crystal; space group; method; result; lab value
MgAlON; #29; r2SCAN; "density 3.04 g/cc; formation energy ΔEcp relative to the most competing phases 85 meV atom⁻¹; cohesion energy 5.45 eV atom⁻¹"; -
Sc₃Ni₄Ge₄; #71; r2SCAN; "density 6.68 g/cc; formation energy ΔEcp relative to the most competing phases -22 meV atom⁻¹; cohesion energy 4.97 eV atom⁻¹; N(EF) 0.46 per eV per atom"; -
RbAuS₂; #127; r2SCAN+rVV10; "density 5.55 g/cc; formation energy ΔEcp relative to the most competing phases -25 meV atom⁻¹; cohesion energy 3.37 eV atom⁻¹"; -
αII-VO(PO₄); -; r2SCAN; "density 3.37 g/cc; formation energy ΔEcp relative to the most competing phases -73 meV atom⁻¹; cohesion energy 5.61 eV atom⁻¹"; -
Sr₄Rh; #64; r2SCAN+rVV10; "density 3.43 g/cc; formation energy ΔEcp relative to the most competing phases 8 meV atom⁻¹; cohesion energy 2.85 eV atom⁻¹; N(EF) 0.69 per eV per atom"; -
ZnNiF₅; #15; r2SCAN+U; "density 4.47 g/cc; formation energy ΔEcp relative to the most competing phases 31 meV atom⁻¹"; -
NbRu; #123; r2SCAN; "density 10.19 g/cc; formation energy ΔEcp relative to the most competing phases 94 meV atom⁻¹; cohesion energy 6.58 eV atom⁻¹; N(EF) 1.14 per eV per atom"; -
MgAlCrS₄; #62; r2SCAN; "density 2.86 g/cc; formation energy ΔEcp relative to the most competing phases -9 meV atom⁻¹; cohesion energy 4.28 eV atom⁻¹"; -
ZnIn2SnP4; I-42m; r2SCAN+rVV10; "density 4.67 g/cc; formation energy ΔEcp relative to the most competing phases 7 meV atom⁻¹; cohesion energy 3.38 eV atom⁻¹"; -
ThRe₂SiC; #63; r2SCAN; "density 13.20 g/cc; formation energy ΔEcp relative to the most competing phases -29 meV atom⁻¹; cohesion energy 7.19 eV atom⁻¹; N(EF) 0.52 per eV per atom"; -
ZrGe; #62; r2SCAN; "density 7.23 g/cc; formation energy ΔEcp relative to the most competing phases -25 meV atom⁻¹; N(EF) 0.17 per eV per atom"; -
Pt₂S₃; #166; optB86b-vdW; "density 9.02 g/cc; formation energy ΔEcp relative to the most competing phases 48 meV atom⁻¹; N(EF) 0.23 per eV per atom"; -
Sc5SbTe4; I4/m; r2SCAN; "density 5.58 g/cc; formation energy ΔEcp relative to the most competing phases 55 meV atom⁻¹; cohesion energy 4.43 eV atom⁻¹; N(EF) 0.71 per eV per atom"; -
In₁₄GaSn; #123; r2SCAN; "density 7.20 g/cc; cohesion energy 2.45 eV atom⁻¹; N(EF) 0.45 per eV per atom"; -
BaDy₂PdO₅; #127; HSE06; "density 8.72 g/cc; formation energy ΔEcp relative to the most competing phases 25 meV atom⁻¹"; -
Sc₂WO₆; #136; r2SCAN; "density 5.82 g/cc; formation energy ΔEcp relative to the most competing phases 9 meV atom⁻¹; cohesion energy 6.87 eV atom⁻¹"; -
Sc₉Ni₅Ge₈; #71; r2SCAN; "density 5.72 g/cc; formation energy ΔEcp relative to the most competing phases 61 meV atom⁻¹; cohesion energy 4.92 eV atom⁻¹; N(EF) 0.46 per eV per atom"; -
Ba₂La₂ZnW₂O₁₂; #148; r2SCAN; "density 7.60 g/cc; formation energy ΔEcp relative to the most competing phases 4 meV atom⁻¹; cohesion energy 6.31 eV atom⁻¹"; -
Sc3AsTe3; P21/m; r2SCAN+rVV10; "density 5.28 g/cc; formation energy ΔEcp relative to the most competing phases 48 meV atom⁻¹; cohesion energy 4.76 eV atom⁻¹; N(EF) 0.11 per eV per atom"; -
SnGeO₄; #65; r2SCAN; "density 6.62 g/cc; formation energy ΔEcp relative to the most competing phases 51 meV atom⁻¹; cohesion energy 4.88 eV atom⁻¹"; -
Th2Cu2Sn; Cmmm; r2SCAN+rVV10; "density 10.42 g/cc; formation energy ΔEcp relative to the most competing phases 1 meV atom⁻¹; cohesion energy 5.28 eV atom⁻¹; N(EF) 0.77 per eV per atom"; -
Bi₃O₂S₃; #12; r2SCAN+rVV10; "density 7.64 g/cc; cohesion energy 3.66 eV atom⁻¹"; -
SnAsS; #2; r2SCAN+rVV10; "density 4.59 g/cc; formation energy ΔEcp relative to the most competing phases 146 meV atom⁻¹; cohesion energy 3.40 eV atom⁻¹"; -
zinc-blende ZnPo; -; r2SCAN; "density 7.20 g/cc; formation energy ΔEcp relative to the most competing phases -304 meV atom⁻¹; cohesion energy 2.14 eV atom⁻¹"; density = 7.2 g/cm³ (sphalerite)